First-principles data

## monoclinic HfO2 (P21/c), (Ca_Hf–V_O) defect complex, charge -1, spin 1/2, on the O site with 3 Hf at a mean 2.08 Å, about C1 symmetry, nucleus: Hf with 6 O at 2.04 to 2.23 Å, 3.44 Å from the atom with the most spin
DD-PBE0 on HSE06 geometries results
net spin on the atom (in its Voronoi cell): 0.228 electrons

## 4H-SiC, Rh_i, 4H polytype, charge +2, spin 1/2, about Cs symmetry, nucleus: C with 4 Si at 1.91 to 2.01 Å and 1 Rh at 2.20 Å, 2.2 Å from the atom with the most spin, mean of 2 alike
r²SCAN on HSE06 geometries results
net spin on the atom (in its Voronoi cell): 0.012 electrons

## hexagonal La2O3 (P-3m1), (F_O–Ge_La) defect complex, charge +1, spin 1/2, on the O site with 6 La at a mean 2.73 Å, about Cs symmetry, nucleus: La with 7 O at 2.36 to 2.78 Å, 3.92 Å from the atom with the most spin, mean of 2 alike
PBEsol on HSE06 geometries results
remark: this charge is never the stable one
net spin on the atom (in its Voronoi cell): 0.007 electrons